Crystal, Space group, Functional, Result
TiAl3, I4/mmm, r²SCAN, mean interband ε2 from 800 to 2500 nm 28
BaZn11, I41/amd, r²SCAN, permittivity at 633 nm (ε1) -22; permittivity at 633 nm (ε2) 44